DFT results

CuSiO3 [P4/mbm], (110) surface by r2SCAN+U+rVV10 -> IP 6.89 eV